ordered Ga0.875Al0.125As (space group F-43m), Ge replacing As (Ge_As), ordered alloy, 16e, Ga×4 at 2.46 Å on average by DFT (r2SCAN) -> Bader charge of the Ge atom in charge state -1 -0.43 e
the reaction AlH(CH3)2* → Al(CH3)2* + H* on Al/Ir-terminated IrAl(110) precovered with 9.8 F per nm², 1.02 nm² cell by optB88-vdW//rev-vdW-DF2 (remark: the same calculation in rev-vdW-DF2 missed its lab check on clean surfaces' barriers; the surface itself rearranges; the layer rearranges into a higher form than its reference, and a lower one may exist; an adsorbed state may be short-lived; it may split as it lands; the layer has a lower arrangement that the search missed; the saddle has no imaginary mode on a rigid slab; the search may have missed a lower arrangement of the layer; may include a further rebuilding of the surface) -> reaction barrier measured from the adsorbed reactant 0.35 eV